DFT results

Crystal & Symmetry & System & Functional & Remark & Workfunction [eV] & experiment \\
\hline
Ru3Rh & Pmmn & (010) surface, 6.5 Å film & GGA-PBE & - & 5.09 & - \\
Cd & I4/mmm & (110) surface, 13.6 Å film & r2SCAN+rVV10 & - & 3.98 & Cd (P63/mmc): work function = 4.099 eV (298 K, photoelectric) \\
HfTi₂CN₂(1 1 0) surface & I4/mmm & 8.9 Å film & r2SCAN meta-GGA & - & 2.96 & - \\
orthorhombic platinum monosilicide(1 0 0) surface & - & 11.3 Å film & GGA-PBE & - & 4.99 & PtSi (Pnma): work function = 5.4 eV (approximate mid-value of reported values) \\
copper monoxide & - & (101) slab, about 8 Å thick, with S for the outermost O & GGA-PBEsol & - & 5.31 & - \\
C54 titanium disilicide(0 0 1) surface & Fddd & 4.3 Å film & DFT-LDA & - & 4.23 & TiSi2 (Fddd): work function = 4 eV \\
SnAuLi₂(1 1 0) surface & F4̄3m & 9.1 Å film & GGA-PBEsol & - & 4.13 & - \\
Nb & Im-3m & (111) surface, 4.7 Å film & GGA-PBEsol & - & 3.76 & work function = 4.36 eV (bcc, single crystal, (111) face) \\
PdPtGeSi(1 0 0) surface & Pmn2₁ & 5.4 Å film & GGA-PBEsol & - & 4.71 & - \\
TaTiSi₄(1 1 0) surface & F222 & 6.3 Å film & GGA-PBE & - & 4.21 & - \\
Pd & - & (111) film, about 13 Å thick & GGA-PBEsol & - & 5.35 & - \\
NiPtGe(1 0 0) surface & Pmmn & 5.6 Å film & GGA-PBEsol & - & 4.96 & - \\
CrWSi₄(1 1 0) surface & C2/m & 11.6 Å film & GGA-PBE & doubtful & 4.97 & - \\
Y2Al3As2 & - & (001) film, about 14 Å thick (on the ordered crystal's own axes) & PW91 & - & 3.63 & - \\
ordered W₀.₅Mo₀.₅Si₂ & - & (100) slab, about 8 Å thick ({001} on the underlying tetragonal axes) & optB86b-vdW & - & 4.65 & - \\
CaSb2 & P21/m & (010) surface, 6.4 Å film & GGA-PBE & - & 3.99 & - \\
InHg₃(1 0 0) surface & Pmmn & 11.4 Å film & GGA-PBEsol & - & 4.25 & - \\
NbZr₂CN₂(0 1 0) surface & Imm2 & 6.8 Å film & r2SCAN meta-GGA & - & 2.71 & - \\
CaSiGe(112̄0) surface & R3m & 11.7 Å film & r2SCAN+D3(BJ) & - & 3.09 & - \\
dimolybdenum nitride(101̄0) surface & P6₃/mmc & 5.0 Å film & GGA-PBE & - & 4.64 & Mo2N (phase not stated): work function = 5.33 eV \\
Ru₂SrAs₂(1 0 0) surface & I4/mmm & 6.2 Å film & GGA-PBEsol & - & 4.01 & - \\
PdFeSi₄(112̄0) surface & R3̄m & 5.6 Å film & DFT-LDA & - & 5.05 & - \\
PdBi(112̄0) surface & P6₃/mmc & 6.5 Å film & WC & - & 4.32 & - \\
L12-ordered PtFe₃(1 1 1) surface & - & 6.4 Å film & revPBE & - & 4.62 & - \\
TiSiC₂(112̄0) surface & P3m1 & 4.8 Å film & GGA-PBE & - & 4.17 & - \\
Mo2AsP & Pmc21 & (010) surface, 12.8 Å film & GGA-PBE & - & 3.50 & - \\
rubidium graphite(101̄0) surface & P6/mmm & 17.2 Å film & DFT-LDA & - & 2.61 & - \\
FeNi(112̄0) surface & P6̄m2 & 8.6 Å film & r2SCAN+rVV10 & - & 4.29 & - \\
FeSi-type ruthenium monosilicide(0 0 1) surface & P2₁3 & 4.7 Å film & GGA-PBE & - & 4.63 & - \\
B27 titanium monosilicide(0 1 0) surface & - & 3.6 Å film & GGA-PBEsol & - & 4.33 & - \\
Al₄YN₅(1 0 0) surface & C2/m & 4.3 Å film & DFT-LDA & - & 5.27 & - \\
vanadium(IV) oxide & - & (100) slab, about 11 Å thick & GGA-PBEsol & - & 5.79 & - \\